Calculated properties

* Ti4TaAl5 (P4/mmm): EAM (force field) (remark: doubtful: it relaxed to a cell whose proportions differ from the given one's by over 8%) V/N 17 Å^3/atom
* aluminium tetraoxycarbide (Al4CO4) (Cmc21), Mo substituting for Al (Mo_Al) (site 1 of 3), 1 out of 24: M06-SX calculated widest gap in the density of states around EF 2.671 eV, calculated electronic gap between occupied and empty levels 1.935 eV, total spin magnetic moment of the cell 1 Bohr magnetons, largest atomic spin magnetic moment 0.746 Bohr magnetons
* Al2IrLa (Cmcm): MACE-MPA-0 (machine-learned potential) B0 76 GPa
* BaPdGa (P63/mmc), neutral Ba vacancy, 24-atom cell, from the pure elements: DFT (r2SCAN) energy of formation 2.8 eV
* KO2Tl (R-3m), (11-20) surface, 5.2 Å thick: HISS calculated lowest direct band-gap energy E_dir 3.597 eV
* ScPdNiSi3 (C2/m), In substituting for Pd, 1 in 8: HSEsol density of states N(E) averaged over approximately EF ± 0.4 eV 0.287 states/eV per atom
* Mo2RuV3 (P4/mmm): DFT-PBEsol lattice parameter a 3.012 angstrom, unit cell dimension c 9.076 angstrom
* InSbTe3 (Pnma), free-standing 2D crystal, 4-layer: HISS valence band maximum below the vacuum level 5.4 eV